Simulation summary

Q: What does r²SCAN give for barite (BaSO4)?
A: The calculated bandgap energy is 7.0 eV.